We ran harmonic transition-state theory on optB88-vdW//rev-vdW-DF2 on the reaction Ni(iPr-amd)2* → Ni(iPr-amd)* + iPr-amd* on Ni-terminated δ-Ni2Si(100) (axes b < a < c) (iPr-amd: N,N'-diisopropylacetamidinate) (remark: the same calculation in rev-vdW-DF2 missed its lab check on barriers; DFT didn't follow the whole path) and found that its log10 of the forward rate constant in s⁻¹ (200 °C) is 7.5, its log10 of the forward rate constant in s⁻¹ (300 °C) is 8.6, its log10 of the forward rate constant in s⁻¹ (400 °C) is 9.3, its log10 of the backward rate constant in s⁻¹ (300 °C, per site at unit coverages) is -6.6 and its log10 of the reaction probability per collision from the gas (300 °C) is 0.0.
We ran harmonic transition-state theory on RPBE//rev-vdW-DF2 on the reaction AlF* + H* → Al* + HF* on Al/Co-terminated CoAl(110) and found that its log10 of the forward rate constant in s⁻¹ (200 °C, per site at unit coverages) is -15.3, its log10 of the forward rate constant in s⁻¹ (300 °C, per site at unit coverages) is -10.2, its log10 of the forward rate constant in s⁻¹ (400 °C, per site at unit coverages) is -6.7 and its log10 of the backward rate constant in s⁻¹ (300 °C, per site at unit coverages) is 12.5.
When the reaction [CH3][N]1[Si]2[N]([CH3])[C]12[CH3]* → cyclo[C(CH3)N(CH3)SiN(CH3)]* on Ir(111) is calculated with harmonic transition-state theory on r2SCAN+rVV10//rev-vdW-DF2 (remark: the same calculation in rev-vdW-DF2 missed its lab check on barriers; an earlier saddle may be higher; further bonds break past the saddle), the log10 of the forward rate constant in s⁻¹ (200 °C) is -1.8, the log10 of the forward rate constant in s⁻¹ (300 °C) is 0.0, the log10 of the forward rate constant in s⁻¹ (400 °C) is 1.4 and the log10 of the backward rate constant in s⁻¹ (300 °C) is 7.2.
We ran harmonic transition-state theory on r2SCAN+rVV10//rev-vdW-DF2 on the dissociation of adsorbed MoO2Br2 into adsorbed MoOBr2 and O on Si-precovered Mo(110) (10.7 Si atoms per nm²) (surface cell area 1.12 nm²) (remark: the same calculation in rev-vdW-DF2 missed its lab check on clean surfaces' barriers; an adsorbed state may be short-lived; the barrier may be far too high, as the path may not begin at the reactant's lowest pose; only an estimate, as no saddle converged; may be too fast, as any rise to the separated fragments isn't counted) and found that its log10 of the forward rate constant in s⁻¹ (200 °C) is 2.7, its log10 of the forward rate constant in s⁻¹ (300 °C) is 4.4 and its log10 of the forward rate constant in s⁻¹ (400 °C) is 5.6.
When the loss of one H atom from adsorbed BHCl2 to the Ni(111) surface, leaving BCl2* and H* is calculated with harmonic transition-state theory on rev-vdW-DF2 (remark: this method missed its lab check on barriers), the log10 of the forward rate constant in s⁻¹ (200 °C) is 12.0, the log10 of the forward rate constant in s⁻¹ (300 °C) is 12.4, the log10 of the forward rate constant in s⁻¹ (400 °C) is 12.6, the log10 of the backward rate constant in s⁻¹ (300 °C, per site at unit coverages) is 10.1 and the log10 of the reaction probability per collision from the gas (300 °C) is 0.0.
When the reaction O2* → 2 O* on Ru(0001) precovered with 1.9 (EtCp) per nm² (1.59 nm² cell) is calculated with harmonic transition-state theory on optB88-vdW//rev-vdW-DF2 (remark: the same calculation in rev-vdW-DF2 missed its lab check on clean surfaces' barriers; an adsorbed state may be short-lived; no saddle, as the path falls straight to the products), the log10 of the forward rate constant in s⁻¹ (200 °C) is 13.0, the log10 of the forward rate constant in s⁻¹ (300 °C) is 13.1 and the log10 of the forward rate constant in s⁻¹ (400 °C) is 13.1.
When the bond-breaking step that turns adsorbed CH3CH(CH3)CH3 into adsorbed CH3CH(CH2)CH3 plus hydrogen adatom on Al/Ni-terminated NiAl(110) is calculated with harmonic transition-state theory on optB88-vdW//rev-vdW-DF2 (remark: the same calculation in rev-vdW-DF2 missed its lab check on barriers), the log10 of the forward rate constant in s⁻¹ (200 °C) is -2.3, the log10 of the forward rate constant in s⁻¹ (300 °C) is 0.2, the log10 of the forward rate constant in s⁻¹ (400 °C) is 2.0, the log10 of the backward rate constant in s⁻¹ (300 °C, per site at unit coverages) is 7.1 and the log10 of the reaction probability per collision from the gas (300 °C) is -11.3.
We ran harmonic transition-state theory on r2SCAN+rVV10//rev-vdW-DF2 on the reaction SiH2F* → SiH2* + F* on Si-terminated TaSi2(10-12) (remark: the same calculation in rev-vdW-DF2 missed its lab check on barriers; the surface itself rearranges) and found that its log10 of the forward rate constant in s⁻¹ (200 °C) is 8.8, its log10 of the forward rate constant in s⁻¹ (300 °C) is 9.4, its log10 of the forward rate constant in s⁻¹ (400 °C) is 9.9 and its log10 of the backward rate constant in s⁻¹ (300 °C, per site at unit coverages) is 8.8.